Computed values

bixbyite In2O3 (space group Ia-3), vacancy of O, charge +1, spin 1/2, about C1 symmetry, nucleus: In with 5 O at 2.11 to 2.16 Å, 4.06 Å from the atom with the most spin; HSE (remark: probably depends on the cell's size; the isotropic part lacks core polarization); smallest-magnitude principal value of the ¹¹⁵In hyperfine tensor: 673 MHz; A(¹¹⁵In) principal value (second largest in magnitude): 674 MHz; A(¹¹⁵In) principal value (largest in magnitude): 716 MHz
InGaZnO4 (space group P2/m), substitutional Mn impurity at the Ga site, Ga and Zn ordered in rows, charge 0, spin 2, about Cs symmetry, nucleus: In with 6 O at 2.15 to 2.27 Å, 3.66 Å from the atom with the most spin; HSE (remark: the isotropic part lacks core polarization); smallest-magnitude principal value of the ¹¹⁵In hyperfine tensor: 7.13 MHz; A(¹¹⁵In) principal value (second largest in magnitude): 7.14 MHz; A(¹¹⁵In) principal value (largest in magnitude): 9.15 MHz